compound & symmetry & system & functional & remark & result \\
\hline
the reaction SiH4* → SiH3* + H* on Ni-terminated δ-Ni2Si(100) (axes b < a < c) precovered with 1.9 (EtCp) per nm² & - & 1.57 nm² cell & r2SCAN+rVV10//rev-vdW-DF2 & not checked against measurements; it may split as it lands & reaction energy at infinite separation of the adsorbed species 0.02 eV \\
clean Cu(111) & - & surface Cu atom (bonded to 9 Cu, and to O of the adsorbate; 0.1 Å above the adsorbate-free surface's top heavy atom; one of 2 alike) beside intact adsorbed HCHO, adsorbate coverage of 1.14 per nm² & r2SCAN+rVV10 & - & length of the shortest copper–copper bond 2.49 Å; max. Cu-Cu bond distance 2.65 Å; Cu–O bond length to the adsorbate 2.05 Å \\
the aqueous equilibrium [In(H2O)6]³⁺ + H3SiO4⁻ ⇌ [In(H3SiO4)(H2O)5]²⁺ + H2O & - & ligand, in any protonation state: silicate & ωB97M-V/SMD//B3LYP-D4 with no outer waters & this method missed its lab check; the method's mean absolute error on like measurements is 8.1 log units & base-10 logarithm of the binding constant K at 25 °C 17.2; ΔrG⦵(25 °C) -98.2 kJ/mol \\
gas-phase dissociation AlMe(hfac) → Al(hfac) + CH3 & - & hfac: hexafluoroacetylacetonato & B2GP-PLYP-D3(BJ)//ωB97X-D3(BJ) & not checked against measurements & dissociation energy at 0 K 2.95 eV \\
gaseous BHCl2 & - & name: dichloroborane & ωB97X-D3(BJ) & - & distance between the boron and hydrogen atoms 1.186 Å; r(B-Cl) (center to ligand) 1.737 Å; θ(Cl–B–Cl) 120 °; chlorine–boron–hydrogen angle 120 ° \\
amorphous phase of In-Ga-Zn-O with 1:4:1 cation stoichiometry & - & O atom (bonded to 1 In, 1 Ga and 1 Zn at 1.87 to 2.14 Å), undefected host, quenched structure no. 1 & r2SCAN with semicore states & such values missed their lab check; a learned potential made the glass & ¹⁷O NMR quadrupolar coupling parameter C_Q 5.01 MHz \\
amorphous phase of In-Ga-Zn-O with 3:1:2 cation stoichiometry & - & In atom (bonded to 5 O; to 6 O without the defect; 2.45 Å from the defect) at an O vacancy (charge 0; the missing O was bonded to 2 In and 1 Ga; nearest metals Ga at 1.5 Å, In at 1.8 Å, In at 2.5 Å, Ga at 3.4 Å and Zn at 3.5 Å) & HSE06 on r2SCAN geometries & such values missed their lab check, which had only other elements; a learned potential made the glass & ¹¹⁵In quadrupole coupling C_Q (eQV_zz/h) -233 MHz \\
α-Si3N4 & No. 159 & B at the Si position, at the 6c position, 4 × N at ⟨d⟩ = 1.73 Å & HSE06 & the host's gap may be too narrow; not checked against measurements & E(0/-) - E_VBM 0.90 eV; E_CBM - E(0/-) 5.23 eV \\
RuAl(110) (clean surface) & - & surface Al atom (bonded to 6 Ru and 2 Al, and to 2 F of the adsorbate; 0.2 Å above the adsorbate-free surface's top heavy atom) beside reacted SF6 (split into F3S (on Ru), 2 × F (on Al and Ru) and F (on Al)), adsorbate coverage of 1.00 per nm² & RPBE ΔSCF on r2SCAN+rVV10 geometries & its lab check passed, but had no case like this; its calibration, in a metal, may not carry over; other products may be lower & aluminum 2p3/2 electron binding energy below the Fermi level after calibration against a single experimental peak 73.06 eV \\
clean Ru(0001) & - & reaction Hf(MeCp)2Me(OMe) → C14H19HfO* + H* (by C-H scission; Hf(MeCp)2Me(OMe) = methoxo(methyl)bis(methylcyclopentadienyl)hafnium) at a full inhibitor layer of pyridine (bound by pyridine → pyridine*; 2.5 per nm²), less one molecule per cell,, 1.57 nm² surface unit cell & r2SCAN+rVV10 & an unconfirmed saddle & reacting C-H distance at the transition state 1.45 Å; reacting H-Ru distance at the transition state 1.67 Å; reacting C-Ru distance at the transition state 2.55 Å \\
substitutional Si on the Mo site in freestanding 2H-MoSe2 monolayer & - & - & r2SCAN+rVV10 & - & stable charge state at midgap Fermi level 0.00 e \\
amorphous Al2O3 sandwiched between two Mo(110) electrodes & - & O atom (bonded to 3 Al at 1.75 to 1.85 Å; 3.2 Å into the amorphous Al2O3 from the electrode's outer plane) in a stack & r2SCAN ΔSCF & atoms' shifts narrowly missed their lab check; one small model of the interface; the stack has a lower, rebuilt form; the shift's zero is unsure by a few tenths of an eV & O 1s peak shift toward higher binding energy from the average position in a-Al2O3 at 3 to 5.5 Å from the metal surface -0.23 eV \\
Si40C44H60 model of a-SiC:H at 42 at% H & - & reaction Si-Si + H2O → Si-OH + H-Si of one molecule with one Si-Si bond, at one 2.41 Å bond picked as typical, with the attacked Si bonded to 3 C and 1 Si, and the leaving Si to 3 C and 1 Si at angles of 100°, 104° and 118° to the bond, at the transition state & r2SCAN+rVV10 & the glass is a bond-switching model; the highest of 2 saddles & imaginary frequency (rest of the glass fixed) 1293 1/cm; distance d between the Si at the site of attack and the leaving Si 2.86 Å; distance between the attacked Si and the O of the molecule 1.70 Å; internuclear distance r from the transferred H to the O of the attacking molecule 2.75 Å; separation between the departing silicon and the hydrogen being transferred 1.94 Å \\
amorphous HfO2 with 6.7 OH per nm² & - & reaction O-H* + Ru(EtCp)2 → O-Ru(EtCp)* + EtCpH (Ru(EtCp)2 = bis(ethylcyclopentadienyl)ruthenium) at a full inhibitor layer of acetylacetone (enol) (bound by Hacac + OH* → C5H7O2* + H2O; 3.3 per nm²), 1.19 nm² cell & ωB97M-V//r2SCAN+rVV10 & not checked against measurements; a surface atom is drawn up, over an unknown barrier; one patch of a glass that a learned potential made & adsorbed-product state energy with respect to the isolated reactants 3.63 eV; reaction energy between isolated reactants and isolated products 4.42 eV \\
amorphous-phase Ta2O5 & - & reaction Ta-O + H2 → Ta-H + H-O of one molecule with one Ta-O bond, in the transition-state structure for one 1.92 Å bond of the attacked TaO5 unit, selected for a low-energy TS, the leaving O bridging 2 Ta at an angle of 132° & r2SCAN+rVV10 & a learned potential made the glass; reducing the cations instead may be far more favourable; the attacked bond doesn't fully break & Bader charge on the attacked Ta atom 2.89 e; partial charge (Bader) on the leaving O -1.19 e; AIM charge on the attacking hydrogen atom from the reactant molecule -0.33 e; Bader charge of the transferred hydrogen 0.42 e \\
Si–Si bond-breaking reaction of F⁻ with Si(GeH3)2(OH)-SiH3, a cluster model for SiGe, in water & - & 1 M etchant, 3 more waters treated explicitly, associative channel & ωB97M-V/SMD//B3LYP-D4 & this method missed its lab check & ΔE‡_elec(gas) contribution to ΔG‡ (25 °C) -82.7 kJ/mol; implicit solvation contribution to the free energy barrier at 25 °C 89.1 kJ/mol; zero-point vibrational energy (ZPVE) contribution to the Gibbs energy of activation at 25 °C 4.5 kJ/mol; thermal contribution to the activation enthalpy (excluding zero-point energy) at 25 °C -1.1 kJ/mol; entropy term (-TΔS) of the free energy barrier at 25 °C 57.2 kJ/mol \\